Computed values

| Crystal | Symmetry | Method | Permittivity at 633 nm (ε1) | Permittivity at 633 nm (ε2) |
|---|---|---|---|---|
| CaNi2Al3 | P6/mmm | r2SCAN | -1.6 | 13 |
| Hf3NbZn12 | P4/mmm | r2SCAN | -2.2 | 12 |
| NbSb | P2_13 | r2SCAN | 7.7 | 21 |
| W4Mo5 | I4/mmm | r2SCAN | 4.2 | 30 |
| CsAgCl3 | I4/mmm | r²SCAN+rVV10 | -0.61 | 1.4 |
| Pd5InBi2 | I4/mmm | r2SCAN | -6.9 | 23 |
| LiYCu2As2 | P-3m1 | r2SCAN | 8.6 | 16 |
| BaMg2Au2Ga2 | R-3m | r2SCAN | -4.4 | 12 |